First-principles data

silanol-terminated (101) alpha-cristobalite SiO2 with 4.9 Q³ Si-OH sites per nm², ordered monolayer of the silanetriol C11H27NO3Si (O-H* + R-Si(OH)3 → O-Si(OH)2R* + H2O, R = 11-aminoundecyl), Γ = 2.45 molecules nm⁻², 1/cell; r2SCAN+rVV10 on rev-vdW-DF2 geometries (remark: this kind of calculation missed its lab check; such changes were mostly too negative; the silanes aren't cross-linked); change in work function on coating (the step in the vacuum level, with no band bending): 0.63 eV
reaction RuO(chd)* → Ru(chd)* + O* on Ru(10-11), chd: 1,3-cyclohexadiene; harmonic transition-state theory on RPBE//rev-vdW-DF2; log10 of the forward rate constant in s⁻¹ (200 °C): 11.8; log10 of the forward rate constant in s⁻¹ (300 °C): 12.1; log10 of the forward rate constant in s⁻¹ (400 °C): 12.3; log10 of the backward rate constant in s⁻¹ (300 °C, per site at unit coverages): 9.3
clean amorphous InGaZnO4 surface, C atom (bonded to 3 H and Ga; C-Ga 2.01 Å) of intact adsorbed GaMe3, coverage = 0.86/nm2; r2SCAN on r2SCAN+rVV10 geometries (remark: one small patch, and a learned potential made the glass; at best metastable, as a reacted form is lower); Bader charge of C (ground state): -0.43 e; Bader charge of C (with the core hole, counting its charge): -1.23 e; adsorbate's gain of Bader electrons with the core hole (which overstates the charge transfer): 0.17
dissociation of adsorbed SiH2Cl into adsorbed SiH2 and Cl on Cu(111); r2SCAN+rVV10//rev-vdW-DF2 (remark: not checked against measurements); reaction energy (each species adsorbed separately): -0.17 eV